Simulation summary

r²SCAN predicts that heavily Zr-doped GaN (P6₃mc) at a doping level of 6.1×10²⁰ cm⁻³ (1.39% of Ga replaced) (periodic array of neutral dopants, at the undoped r2SCAN lattice, site symmetry 3m) (remark: not checked against measurements) has an interatomic distance from Zr averaged over its first nearest neighbors (1NN) of 2.052 Å, a min. NN distance of Zr of 2.049 Å, a longest Zr nearest-neighbor bond length of 2.061 Å, a distance of Zr from the ideal lattice position of 0.05 Å and a mean nearest-neighbour distance at the substitution site in the pristine host of 1.948 Å.